HSE06 hybrid DFT gives a Zn–Co defect pair (Zn(Si)–Coᵢ) in diamond cubic silicon (most favourable atomic arrangement for each defect charge) (remark: the spin is unsure) a (0/+) level relative to the valence band maximum of 0.09 eV, a ∂(ε(+1/0) − E_VBM)/∂P of -5 meV/GPa and a ∂(E_CBM − ε(+1/0))/∂P of -13 meV/GPa.
HSE06 hybrid DFT gives interstitial Ti in Ge4Se3S in P-1 (an ordered alloy) (remark: a lower state may be missing; less sure for a partly filled d or f shell; this method missed its lab check) a (2+/3+) level relative to the valence band maximum of 0.52 eV and a (2+/3+) level's depth below the conduction band minimum of 0.95 eV.
HSE06 hybrid DFT gives a Zn–Zr defect pair (Zn(Al)–Zr(Al)) in 2H-aluminum nitride (most favourable atomic arrangement for each defect charge) (remark: not checked against measurements) a (0/+) level relative to the valence band maximum of 0.41 eV, a ∂(ε(+1/0) − E_VBM)/∂P of -2 meV/GPa and a ∂(E_CBM − ε(+1/0))/∂P of 46 meV/GPa.
DD-r2SCAN gives C on Si's site next to C on Si's site in 4H-SiC in P63mc (in its lowest form at each charge) (remark: the pair may not be bound; not checked against measurements) a (0/+) level relative to the valence band maximum of 0.45 eV, a ∂(ε(+1/0) − E_VBM)/∂P of -25 meV/GPa and a ∂(E_CBM − ε(+1/0))/∂P of 28 meV/GPa.
r2SCAN meta-GGA predicts that B replacing Be in alpha-beryllium oxide (total magnetization (μB): 0 for q = -3, 1 for q = -4, metastable minimum for q = -4) (remark: the same atoms are lower as another defect; an unsure charge correction; this method missed its lab check) has a (4-/3-) level relative to the valence band maximum of 8.42 eV and a (4-/3-) level's depth below the conduction band minimum of 0.14 eV.
G0W0 from r2SCAN + r2SCAN relaxation energies predicts that P replacing Al in luzonite-type Ga₃AlAs₄ (alloy with ordered site occupancies) (remark: not converged with the cell's size; not checked against measurements) has a (+/2+) level relative to the valence band maximum of 0.85 eV and a (0/+) level relative to the valence band maximum of 1.04 eV.
HISS predicts that a Ga–vacancy defect pair (Ga(Al)–V(O)) in corundum (alumina) (overall spin moment 1 μB when the defect charge is -1, 0 μB when it is -2) (remark: this method missed its lab check) has a (2-/-) level relative to the valence band maximum of 7.99 eV and a (2-/-) level's depth below the conduction band minimum of 1.46 eV.
r2SCAN with HSE06 band edges gives Rh on Al's site in Ga3AlP4 in P-43m (an ordered alloy) (remark: less sure for a partly filled d or f shell; a charge may not be stable) a (2-/-) level relative to the valence band maximum of 2.03 eV and a (2-/-) level's depth below the conduction band minimum of 0.26 eV.
HSE06 hybrid DFT predicts that N replacing O in polar orthorhombic hafnium oxide in Pca2₁ (3-fold Hf-coordinated O site, mean distance 2.10 Å, total magnetic moment 1 μB for q = 0 and 0 μB for q = -1, metastable configuration for q = -1) has a (-/0) level relative to the valence band maximum of 2.33 eV and a (-/0) level's depth below the conduction band minimum of 3.76 eV.
r2SCAN meta-GGA gives Sr on Zr's site in monoclinic ZrO2 in P21/c (net spin 2 μB at charge +2 and 1 μB at charge +1, in a metastable form at charge +1) (remark: the same atoms are lower as another defect; one charge would lose its carrier to a band; the host itself traps this carrier about as well; this method missed its lab check) a (+/2+) level relative to the valence band maximum of -0.19 eV and a (+/2+) level's depth below the conduction band minimum of 4.34 eV.
dielectric-dependent range-separated hybrid r2SCAN gives phosphorus occupying one sulfur site in a single layer of 2H-MoS₂ in vacuum with both in-plane lattice constants expanded by 4% (remark: a charge is only barely stable; such values missed their lab check) a (0/+) level relative to the valence band maximum of 0.01 eV, a (0/+) level's depth below the conduction band minimum of 1.75 eV and a (+1/0) charge transition level relative to the vacuum level of -6.35 eV.
r2SCAN with HSE06 band edges + a polaron self-interaction correction gives Cd replacing Nb in ferroelectric lithium niobate (remark: the host's gap is unsure; the carriers probably lie mostly on the host's atoms) a (2-/+) level relative to the valence band maximum of 1.53 eV, a (2-/+) level's depth below the conduction band minimum of 3.50 eV, a (3-/2-) level relative to the valence band maximum of 1.58 eV and a (3-/2-) level's depth below the conduction band minimum of 3.45 eV.